Calculated properties

[HSE06 hybrid DFT] LiBaB9O15 in #167, structure relaxed at the r²SCAN level: calculated smallest direct gap = 7.43 eV
[DFT-LDA] Li2B4O7 in I41cd: electronic dielectric constant = 2.69